DFT results

formula & symmetry & method & result \\
\hline
Sc3VRu4 & R-3m & r2SCAN meta-GGA & NN V–Ru separation 2.59 Å; NN Sc–Ru separation 2.60 Å \\
SrMg$_{2}$Cu$_{2}$ & I4/mmm & r2SCAN meta-GGA & Cu–Cu nearest-neighbor distance 2.44 Å; NN Mg–Cu separation 2.75 Å; NN Sr–Cu separation 3.31 Å \\